DFT results

Within optB88-vdW, C15 Ru2La (space group Fd-3m) is found to have a La spin moment of 0.00 μB and a Ru spin moment of 0.00 μB.